At the PBEsol level, the band of the bend of SiH bonded to three Si (6 modes per cell) at the reacting site after the step SiHCl3(g) → SiHCl2* + Cl* (at two bonded surface atoms (bare Si and bare Si)) on otherwise H-covered Si(110) (1.3 nm² cell) (remark: not checked against measurements; the product may have lower forms) shows a surface-normal component of the infrared intensity per cell of 2.4 km/mol.
According to PBEsol, the band of the O-H stretch of OH bonded to Hf and Si (one mode per cell) at the reacting site after the step O-HfCl3* + H2O → O-HfCl2(OH)* + HCl (earlier: HfCl4 binds at O-H and loses Cl as HCl) on OH-terminated α-cristobalite SiO2(101) with 4.9 single Si-OH groups per nm² (1.6 nm² supercell) (remark: not checked against measurements; the product may have lower forms; rough, from few k-points) has an in-plane IR intensity per cell (x + y) of 170 km/mol.
According to r²SCAN+rVV10, the band of the umbrella of GeH3 bonded to Ge (one mode per cell) at the reacting site before the step GeH3* → GeH* + H2(g) (at the two atoms of one dimer (Ge-GeH3 and Ge-H)) on Ge(001)-(2×1) slab with the remaining surface sites passivated by hydrogen (2.6 nm² supercell) (remark: not checked against measurements; this method's intensities are noisy on Si and Ge, and weak ones by twofold or more) has a surface-normal component of the infrared intensity per cell of 120 km/mol.
According to PBEsol, the band of the bend of OH bonded to two Hf (the lower in wavenumber of 2 such; 2 modes per cell) at the reacting site before the step O-H* + SiMe3(NMe2) → O-SiMe3* + HNMe2 on hydroxylated m-HfO2(-111) (2.3 terminal OH and 2.3 μ-OH per nm²) (1.3 nm² supercell) (remark: not checked against measurements; rough, from few k-points) has an in-plane IR intensity per cell (x + y) of 270 km/mol.
According to PBEsol, the band of the antisymmetric N-H stretch of NH2 bonded to Si (one mode per cell) at the reacting site before the step N-HfCl3* + NH3 → N-HfCl2(NH2)* + HCl (earlier: HfCl4 binds at N-H and loses Cl as HCl) on β-Si3N4(0001) with 6.0 NH2 and 6.0 NH per nm² (1.5 nm² cell) (remark: not checked against measurements; rough, from few k-points) has an in-plane IR intensity per cell (x + y) of 31 km/mol.
According to PBEsol, the band of the bend of NH bonded to N and two Ru (the lower in wavenumber of 2 such; one mode per cell) at the reacting site after the step N2H4 → NHNH2* + H* (N2H4 dissociates at a bond to H) on bare Ru(0001) (1.0 nm² cell) (remark: not checked against measurements; the product may have lower forms) has a surface-normal component of the infrared intensity per cell of 0.0 km/mol.
According to PBEsol, the band of the bend of CH bonded to three C (mixed with the umbrella of CH3 bonded to Si; 7 modes per cell) at the reacting site after the step C-H* + SiMe3(NMe2) → C-SiMe3* + HNMe2 on H-terminated diamond(111) (one H per surface C atom) (0.9 nm² supercell) (remark: not checked against measurements; the product may have lower forms) has a surface-normal component of the infrared intensity per cell of 17 km/mol.
At the r²SCAN+rVV10 level, the band of the Mo-F stretch of F bonded to Mo (mixed with the bend of OH bonded to two Al; the lower in wavenumber of 2 such; one mode per cell) at the reacting site after the step O-H* + MoF6 → O-MoF5* + HF on hydroxylated α-Al2O3(0001), with 15.3 bridging OH per nm² (1.4 nm² cell) (remark: not checked against measurements; the product may have lower forms; less sure, as it couples to atoms that were held) shows a surface-normal component of the infrared intensity per cell of 6.1 km/mol.
According to PBEsol, the band of the Si-H stretch of SiH3 bonded to Si (one mode per cell) at the reacting site after the step SiH4(g) → SiH3* + H* (at the two atoms of one dimer (bare Si and bare Si)) on clean Si0.75Ge0.25(001)-2×1 (2.4 nm² supercell) (remark: not checked against measurements; the product may have lower forms; rough, from few k-points) has an in-plane IR intensity per cell (x + y) of 54 km/mol.
According to rev-vdW-DF2, the band of the scissor of NH2 bonded to Ga (mixed with the antisymmetric deformation of NH3 bonded to Ga; the 2nd highest in wavenumber of 4 such; 3 modes per cell) on (0001) surface of GaN with three quarters of the outermost gallium atoms bonded to NH2 and the remainder to NH3 (1.0 nm² supercell) (remark: not checked against measurements; the slab has an unscreened polarization field) has a surface-normal component of the infrared intensity per cell of 1.9 km/mol.
According to PBEsol, the band of the antisymmetric C-H stretch of CH3 bonded to N (the higher in wavenumber of 2 such; 3 modes per cell) at the reacting site after the step N-H* + Hf(NMe2)4 → N-Hf(NMe2)3* + HNMe2 on AlN(10-10) surface with each top-layer Al capped by one NH2 and each top-layer N by one H (0.9 nm² supercell) (remark: not checked against measurements; the product may have lower forms; rough, from few k-points) has an in-plane IR intensity per cell (x + y) of 42 km/mol.